Ca<sub>5</sub>MgSe<sub>6</sub> (C2/m), electrons in the conduction band / HSE06 with spin–orbit coupling / maximum power factor per unit relaxation time (PF/τ) at 300 K: 10 ×10¹⁰ W/(m K² s) / maximum power factor per unit relaxation time (PF/τ) at 600 K: 28 ×10¹⁰ W/(m K² s) / maximum power factor per unit relaxation time (PF/τ) at 900 K: 48 ×10¹⁰ W/(m K² s)
ordered Ga<sub>1.5</sub>Al<sub>0.5</sub>O<sub>3</sub> (R-3) / DFT-r2SCAN / vib. free energy (50 K): 77 meV per atom / vib. free energy (100 K): 76 meV per atom / vib. free energy (200 K): 71 meV per atom / vib. free energy (298 K): 59 meV per atom / vib. free energy (600 K): -12 meV per atom / vib. free energy (1000 K): -160 meV per atom